At the r2SCAN+rVV10 level, Na2SrBiH (P4/mmm) shows an electron effective mass of 0.42 electron masses. According to r2SCAN+rVV10, Hg$_{2}$Na$_{2}$RbBr$_{7}$ (Imm2, orthorhombic) has an electrons per atom (filled shells, Rb 4p) of 6.0, a band centre from the valence band top (filled shells, Rb 4p) of -9.64 eV, an electrons per atom (filled shells, Hg 5d) of 10, a band centre from the valence band top (filled shells, Hg 5d) of -5.88 eV, an electrons per atom (filled shells, Br 4p) of 5.6 and a band centre from the valence band top (filled shells, Br 4p) of -1.66 eV. According to r2SCAN, ZnIr$_{2}$LaCa (Imm2, orthorhombic) has a mean Bader basin volume (Ca) of 13.3 Å³, a mean Bader basin volume (La) of 21.7 Å³, a mean Bader basin volume (Ir) of 26.8 Å³ and a mean Bader basin volume (Zn) of 16.8 Å³. At the r2SCAN level, ScCuBi2S5 (Cmc21, orthorhombic) shows a quadrupole coupling size (Sc) of 5.47 MHz and a highest NQR line (Sc) of 1.17 MHz.